| Compound | Symmetry | System | Theory | Result |
|---|---|---|---|---|
| ordered Hf0.5Zr0.5PtGa2 | #38 | under 8 GPa pressure | PBEsol | mean density of states in a window of roughly ±0.2 eV centred on EF 0.357 states/eV per atom |
| Ce2NBi | #129 | - | r²SCAN+SOC | mean density of states in a window of roughly ±0.2 eV centred on EF 1.393 states/eV per atom; largest local spin magnetic moment μ_spin 0.915 μB; maximum absolute local orbital moment 0.224 μB |
| Y2SiS | #123 | lattice parameters set to Y2SiSe values | PBEsol | mean density of states in a window of roughly ±0.2 eV centred on EF 0.205 states/eV per atom; mean Fermi speed 5.547 10⁵ m/s |
| AgGePSe | #160 | - | r2SCAN | mean density of states in a window of roughly ±0.2 eV centred on EF 0.130 states/eV per atom |